Simulation summary

According to EAM (force field), CoAg3 (P-6m2) ((0001) biaxial strain, ε_∥ = +2%, ε_⊥ = 0) has an energy relative to the unstrained cell of 10.36 meV/atom and a mean in-plane stress, positive in tension of 5.007 GPa. At the PBE level, Cd4SSeTe2 (P3m1) (ordering with P3m1 symmetry, 40% of pairs unlike) shows a volume of 32.0 Å³ per atom. According to PBE+U, CsRb2CrF7 (P4/mbm) has a formation energy of -2.97 eV per atom. At the MACE-MPA-0 (machine-learned potential) level, IrCuAl4 (P4/mmm) shows a shear modulus (Hill average) of 54.62 GPa, a Young's modulus (Hill average) of 142.0 GPa, an elastic constant C11 of 219.8 GPa, an elastic constant C12 of 43.48 GPa, an elastic constant C13 of 72.75 GPa and an elastic constant C33 of 257.6 GPa.